Within ωB97M-V/SMD//B3LYP-D4, the wet-etch step hydrolysing the Ge-H bond of GeH2(SiH3)-H (SiGe cluster model) with water and assisting NH3 (adduct-free direct pathway, 1 M etchant, 3 added explicit waters) (remark: this method missed its lab check; ωB97M-V's barriers for Ge and SiGe are far above those from measured etch rates) is found to have an electronic part (gas phase) of the Gibbs activation barrier at 25 °C of 165.1 kJ/mol, an implicit solvation term in ΔG‡ (25 °C) of -56.4 kJ/mol, a zero-point component ΔE_ZPE of the Gibbs activation energy at 25 °C of -7.3 kJ/mol, a thermal enthalpy contribution to ΔG‡ at 25 °C of 1.2 kJ/mol and an entropic contribution (−TΔS‡) to the Gibbs free energy of activation at 25 °C of 44.2 kJ/mol. Within ωB97M-V/SMD//B3LYP-D4, OH⁻-induced Si–O bond scission in Si(CH3)F2–OSiH3 (low-k OSG cluster model) in aqueous solution (associative attack at 1 molar etchant, with 3 more water molecules included explicitly) (remark: this method missed its lab check) is found to have an electronic part (gas phase) of the Gibbs activation barrier at 25 °C of 32.3 kJ/mol, an implicit solvation term in ΔG‡ (25 °C) of 20.5 kJ/mol, a zero-point component ΔE_ZPE of the Gibbs activation energy at 25 °C of -3.4 kJ/mol, a thermal enthalpy contribution to ΔG‡ at 25 °C of -2.9 kJ/mol and an entropic contribution (−TΔS‡) to the Gibbs free energy of activation at 25 °C of 4.6 kJ/mol. Within ωB97M-V/SMD//B3LYP-D4, the cleavage of the Ti–O bond by HCl in water for the TiF3-OTi(OH)3 cluster model of TiO2 (route starting with metal binding of the new group, in 1 M pre-associated etchant with 3 extra explicit solvent waters) (remark: this method missed its lab check; the metal has fewer neighbors than in many solids, so may react far more easily than its film; the metal may hold too few waters; ωB97M-V's barriers on metals are below measured ones; forms with a further bridge, which can be much lower, were left out) is found to have an electronic part (gas phase) of the Gibbs activation barrier at 25 °C of 36.4 kJ/mol, an implicit solvation term in ΔG‡ (25 °C) of 28.6 kJ/mol, a zero-point component ΔE_ZPE of the Gibbs activation energy at 25 °C of -5.1 kJ/mol, a thermal enthalpy contribution to ΔG‡ at 25 °C of -2.6 kJ/mol and an entropic contribution (−TΔS‡) to the Gibbs free energy of activation at 25 °C of 5.5 kJ/mol. Within ωB97M-V/SMD//B3LYP-D4, the aqueous cleavage of the Si-O bond of SiF3-OHf(OH)3 (a cluster model of a silicate of Hf) by HF2⁻ (3 further explicit waters, etchant at 1 mol/L, associative path) (remark: this method missed its lab check; the metal has fewer neighbors than in many solids, so may react far more easily than its film; the metal may hold too few waters; forms with a further bridge, which can be much lower, were left out) is found to have an electronic part (gas phase) of the Gibbs activation barrier at 25 °C of 18.5 kJ/mol, an implicit solvation term in ΔG‡ (25 °C) of 51.3 kJ/mol, a zero-point component ΔE_ZPE of the Gibbs activation energy at 25 °C of -8.0 kJ/mol, a thermal enthalpy contribution to ΔG‡ at 25 °C of 2.6 kJ/mol and an entropic contribution (−TΔS‡) to the Gibbs free energy of activation at 25 °C of -8.6 kJ/mol. aqueous-phase Si–H bond scission by H2O with H3PO4 assistance in the Si model cluster Si(SiH3)2(OH)-H (associative attack at 1 molar etchant, with 3 more water molecules included explicitly) was studied in ωB97M-V/SMD//B3LYP-D4 (remark: this method missed its lab check), where its electronic part (gas phase) of the Gibbs activation barrier at 25 °C equals 32.2 kJ/mol, its implicit solvation term in ΔG‡ (25 °C) equals 22.6 kJ/mol, its zero-point component ΔE_ZPE of the Gibbs activation energy at 25 °C equals -5.6 kJ/mol, its thermal enthalpy contribution to ΔG‡ at 25 °C equals -3.4 kJ/mol and its entropic contribution (−TΔS‡) to the Gibbs free energy of activation at 25 °C equals 61.7 kJ/mol. the cleavage of the Zn–Se bond by HBr in water for the Zn(OH)(H2O)2-SeH cluster model of ZnSe (route starting with metal binding of the new group, in 1 M pre-associated etchant with 3 extra explicit solvent waters) was studied in ωB97M-V/SMD//B3LYP-D4 (remark: this method missed its lab check; the metal has fewer neighbors than in many solids, so may react far more easily than its film; the metal may hold too few waters; ωB97M-V's barriers on metals are below measured ones), where its electronic part (gas phase) of the Gibbs activation barrier at 25 °C equals 91.8 kJ/mol, its implicit solvation term in ΔG‡ (25 °C) equals -36.7 kJ/mol, its zero-point component ΔE_ZPE of the Gibbs activation energy at 25 °C equals -4.7 kJ/mol, its thermal enthalpy contribution to ΔG‡ at 25 °C equals 1.0 kJ/mol and its entropic contribution (−TΔS‡) to the Gibbs free energy of activation at 25 °C equals -3.0 kJ/mol. Within ωB97M-V/SMD//B3LYP-D4, the aqueous cleavage of the Sc-O bond of ScCl2(H2O)-OSc(OH)2(H2O) (a cluster model of Sc2O3) by water (3 further explicit waters, in pure water, hydrolysis) (remark: this method missed its lab check; the metal has fewer neighbors than in many solids, so may react far more easily than its film; the metal may hold too few waters; ωB97M-V's barriers on metals are below measured ones; forms with a further bridge, which can be much lower, were left out) is found to have an electronic part (gas phase) of the Gibbs activation barrier at 25 °C of 95.1 kJ/mol, an implicit solvation term in ΔG‡ (25 °C) of -41.4 kJ/mol, a zero-point component ΔE_ZPE of the Gibbs activation energy at 25 °C of 1.0 kJ/mol, a thermal enthalpy contribution to ΔG‡ at 25 °C of -5.3 kJ/mol and an entropic contribution (−TΔS‡) to the Gibbs free energy of activation at 25 °C of 11.0 kJ/mol. Within ωB97M-V/SMD//B3LYP-D4, acidic hydrolytic cleavage of the Al-O bond joining Al(OH)2(H2O) and OSi(OH)3 by H3O⁺ in aqueous solution, as a cluster model of aluminum silicate (extra explicit H2O: 3, etchant: 1 mol/L, reaction type: hydrolysis) (remark: this method missed its lab check; the metal has fewer neighbors than in many solids, so may react far more easily than its film; the metal may hold too few waters; ωB97M-V's barriers on metals are below measured ones; forms with a further bridge, which can be much lower, were left out) is found to have an electronic part (gas phase) of the Gibbs activation barrier at 25 °C of 94.8 kJ/mol, an implicit solvation term in ΔG‡ (25 °C) of -33.9 kJ/mol, a zero-point component ΔE_ZPE of the Gibbs activation energy at 25 °C of -9.1 kJ/mol, a thermal enthalpy contribution to ΔG‡ at 25 °C of -1.1 kJ/mol and an entropic contribution (−TΔS‡) to the Gibbs free energy of activation at 25 °C of -2.8 kJ/mol. Within ωB97M-V/SMD//B3LYP-D4, the aqueous cleavage of the Si-Br bond of SiH3-Br by water (helped by HF) (3 further explicit waters, etchant at 1 mol/L, associative path) (remark: this method missed its lab check; another of the molecules may react from a side branch more easily; another path, with a much lower barrier, may be taken instead; rough, as its top isn't a saddle) is found to have an electronic part (gas phase) of the Gibbs activation barrier at 25 °C of -14.6 kJ/mol, an implicit solvation term in ΔG‡ (25 °C) of -0.3 kJ/mol, a zero-point component ΔE_ZPE of the Gibbs activation energy at 25 °C of 2.3 kJ/mol, a thermal enthalpy contribution to ΔG‡ at 25 °C of 3.1 kJ/mol and an entropic contribution (−TΔS‡) to the Gibbs free energy of activation at 25 °C of 39.6 kJ/mol. Within ωB97M-V/SMD//B3LYP-D4, the aqueous cleavage of the Si-N bond of SiF2-NH in the ring SiF2NH(SiH2NH)3 (a cluster model of silicon nitride) by H3PO4 (3 further explicit waters, etchant at 1 mol/L, associative path) (remark: this method missed its lab check; ωB97M-V's Si-N barriers are far below those from measured etch rates) is found to have an electronic part (gas phase) of the Gibbs activation barrier at 25 °C of -84.7 kJ/mol, an implicit solvation term in ΔG‡ (25 °C) of 66.1 kJ/mol, a zero-point component ΔE_ZPE of the Gibbs activation energy at 25 °C of 8.0 kJ/mol, a thermal enthalpy contribution to ΔG‡ at 25 °C of -2.5 kJ/mol and an entropic contribution (−TΔS‡) to the Gibbs free energy of activation at 25 °C of 62.4 kJ/mol. Within ωB97M-V/SMD//B3LYP-D4, aqueous-phase scission of the indium–oxygen bond in InCl2(H2O)-OIn(OH)2(H2O) (a molecular model for In2O3) by H2O2 (whose oxygen–oxygen bond stays intact) (3 extra explicit H2O, [etchant] = 1 M, incoming ligand coordinates to the metal first) (remark: this method missed its lab check; the metal has fewer neighbors than in many solids, so may react far more easily than its film; the metal may hold too few waters; ωB97M-V's barriers on metals are below measured ones; forms with a further bridge, which can be much lower, were left out) is found to have an electronic part (gas phase) of the Gibbs activation barrier at 25 °C of 22.1 kJ/mol, an implicit solvation term in ΔG‡ (25 °C) of 19.3 kJ/mol, a zero-point component ΔE_ZPE of the Gibbs activation energy at 25 °C of -5.1 kJ/mol, a thermal enthalpy contribution to ΔG‡ at 25 °C of -2.4 kJ/mol and an entropic contribution (−TΔS‡) to the Gibbs free energy of activation at 25 °C of 3.8 kJ/mol. the breaking of the Si–F bond in Si(OH)3-F by aqueous OH⁻ (associative attack at 1 molar etchant, with 4 more water molecules included explicitly) was studied in ωB97M-V/SMD//B3LYP-D4 (remark: this method missed its lab check), where its electronic part (gas phase) of the Gibbs activation barrier at 25 °C equals 64.4 kJ/mol, its implicit solvation term in ΔG‡ (25 °C) equals -13.1 kJ/mol, its zero-point component ΔE_ZPE of the Gibbs activation energy at 25 °C equals -5.5 kJ/mol, its thermal enthalpy contribution to ΔG‡ at 25 °C equals -2.6 kJ/mol and its entropic contribution (−TΔS‡) to the Gibbs free energy of activation at 25 °C equals 2.5 kJ/mol.